InNi<sub>4</sub>Sc (F-43m, #216), element: Ni
functional: r²SCAN
mean screening shift of the Ni 2p3/2 core level: -0.26 eV